DFT results

Calculations on RuTlF6 (space group R-3m, #166) with LDA (remark: doubtful: it includes the strain energy of another functional's geometry) yield an E_f of -2.06 eV atom⁻¹.
With WC, we obtain for Zr3N2 (space group R-3c) (remark: doubtful: it includes the strain energy of another functional's geometry) an E_f of -1.59 eV atom⁻¹.
With PBEsol, we obtain for SnPb2Si3C4Ge2 (space group P1, #1) an E_f of 0.63 eV atom⁻¹.
With PBEsol, we obtain for VCd3Ga3 (space group R-3m, #166) an E_f of 0.02 eV atom⁻¹.